DFT results

ZnMgO₂ (112̄0) surface (P6̄m2, #187), 7.0 Å thick layer / DFT-LDA / VBM depth below vacuum 4.87 eV
CdPSe₃ (R3̄, #148) / rev-vdW-DF2 / harmonic mean of the directional hole effective masses 0.939 m_e
diniobium pentoxide (010) surface (Pmmn, #59), 19.3 Å thick layer / r2SCAN+rVV10 / electron affinity χ 4.48 eV; vs experimental value: Nb2O5 (phase not stated): electron affinity = 4.33 eV
NiCoTi₂Si₂ (Pmn2₁, #31) / DFT (PBE) / unit cell dimension a 3.669 Å / lattice constant b 6.150 Å / unit-cell edge length c 6.974 Å / crystal density 5.688 g cm⁻³ / ⟨d_NN⟩ 2.391 Å / shortest interatomic distance 2.290 Å
GaAl₅N₄As₂ (P31m, #157) / DFT (PBEsol) / ΔH_f -0.72 eV/atom
AlSc₂Mg, (110) film, around 7 Å in thickness / DFT (PBEsol) / unit cell dimension a 4.856 Å / lattice constant b 6.868 Å / ⟨d_NN⟩ 2.927 Å / height difference Δz between the highest and lowest atoms 5.450 Å
boron monoarsenide (P6₃/mmc, #194), sheet, 2 monolayers / rev-vdW-DF2 / ⟨d_NN⟩ 1.956 Å / height difference Δz between the highest and lowest atoms 3.663 Å / mean spacing of neighbouring layers 3.650 Å
Ru₂NbTa (110) surface (P4/mmm, #123), 10.7 Å thick layer / DFT (PBEsol) (remark: doubtful) / density of electronic states g(E) within roughly 0.2 eV on either side of the Fermi level 0.951 states/eV per atom
rock-salt RbI (Fm-3m), neutral Cu interstitial, 32-atom cell, I-rich / DFT (PBE) / formation energy 2.93 eV
hafnium(IV) oxide (100) surface (Pca2₁, #29), 7.8 Å thick layer / HSE06@PBE / calculated energy band gap 5.92 eV; vs experimental value: bulk HfO2 (phase not stated): band gap = 5.8 eV (approximate)
monoclinic caustic soda / DFT (PBEsol) / shortest interatomic distance 0.984 Å
SnSeS, (110) film, parent-cubic {100} orientation, with a thickness of about 8 Å / r2SCAN meta-GGA / electron affinity χ 5.02 eV